SCAN run on BaW2O6 [P-31m] finished: computed band gap Eg = 0.00 eV
DFT (r2SCAN) run on WCr [Imma], (001) face, 12.8 Å slab finished: computed band gap Eg = 0.00 eV
hybrid DFT (HSE06) run on NaBi3O4Br2 [Amm2], (110) face, 7.8 Å slab finished: computed band gap Eg = 3.33 eV
hybrid DFT (HSE06) run on Ti4AlGeN2 [P-6m2], (11-20) face, 7.4 Å slab finished: computed band gap Eg = 0.00 eV
PBEsol+DMFT run on V2IrTe6 [C2/m], (010) face, 4.0 Å slab finished: computed band gap Eg = 0.00 eV
hybrid DFT (HSE06) run on Pt3Si [Pnma], (001) surface, 8.3 Å film finished: computed band gap Eg = 0.00 eV
DFT (r2SCAN) run on Zr4PtAg [P4/mmm], (110) face, 9.4 Å slab finished: computed band gap Eg = 0.00 eV
HISS+SOC run on LaCoB2 [Cc] finished: computed band gap Eg = 0.00 eV
hybrid DFT (HSE06) run on CuSbTe [Pnma], (100) face, 12.8 Å slab finished: computed band gap Eg = 0.70 eV
hybrid DFT (HSE06) run on SrLaIr2Ga2 [P-3m1], (11-20) face, 4.3 Å slab finished: computed band gap Eg = 0.00 eV
hybrid DFT (HSE06) run on Mg2NF [I4_1/amd], (110) face, 4.4 Å slab finished: computed band gap Eg = 1.09 eV
hybrid DFT (HSE06) run on ilmenite-type ZnSiO3, (11-20) face, 9.5 Å slab finished: computed band gap Eg = 4.76 eV